| Compound | Space group | Case | Method | Remark | Result |
|---|---|---|---|---|---|
| HfSiO4 | I41/amd | S migration by the interstitial mechanism, path: the lowest for long-range travel along one line, charge +2 | DFT-r2SCAN | a rival form or path lies close; not checked against measurements | Em(ΔV/V0 = -1.5%, hydrostatic strain) 1.611 eV; Em(ΔV/V0 = +1.5%, hydrostatic strain) 1.492 eV; migration energy at -2% biaxial strain in the (001) plane 1.921 eV; migration energy at +2% biaxial strain in the (001) plane 1.166 eV; migration energy at -1% strain under uniaxial stress along [100], most favorable orientation 1.679 eV; migration energy at +1% strain under uniaxial stress along [100], most favorable orientation 1.499 eV |
| CuAu-I ordered In0.5Ga0.5As | - | Pd_i diffusion, an ordered alloy, path: the lowest for long-range travel within one plane, charge 0 | DFT-r2SCAN | a rival form or path lies close; not checked against measurements | Em(ΔV/V0 = -1.5%, hydrostatic strain) 0.225 eV; Em(ΔV/V0 = +1.5%, hydrostatic strain) 0.176 eV; migration energy at -2% biaxial strain in the (001) plane 0.214 eV; migration energy at -1% strain under uniaxial stress along [100] of the tetragonal cell, most favorable orientation 0.217 eV; migration energy at +1% strain under uniaxial stress along [100] of the tetragonal cell, most favorable orientation 0.204 eV |